B2 YRh; r²SCAN (remark: doubtful); density of states within about 0.2 eV of the Fermi energy 0.333 states/eV per atom; mean carrier speed at the Fermi energy 3.895 10⁵ m/s
calcium hafnium arsenide (CaHfAs₂) (No. 166), ε_biax = +0.5% in the (0001) plane; GGA-PBEsol; density of states within about 0.2 eV of the Fermi energy 0.159 states/eV per atom; mean carrier speed at the Fermi energy 6.296 10⁵ m/s; E(ε) − E(0) 0.435 meV atom⁻¹; ⟨σ_∥⟩ (tension positive) 0.677 GPa
W2Ir3Cu3 (P-4m2), at 15 GPa; GGA-PBEsol; density of states within about 0.2 eV of the Fermi energy 0.866 states/eV per atom
Ag (No. 166); rev-vdW-DF2; density of states within about 0.2 eV of the Fermi energy 0.276 states/eV per atom; mean carrier speed at the Fermi energy 13.44 10⁵ m/s; structural energy difference ΔE relative to the bcc phase -27.10 meV atom⁻¹